Simulation summary

B1 ZnO (1 1 0), 6.0 Å film by PET-OMat-S (machine-learned potential) -> surface energy σ 1.29 J/m2
chalcopyrite MgGeAs2 (1 1 0), 6.3 Å film by PBEsol -> surface energy σ 0.66 J/m2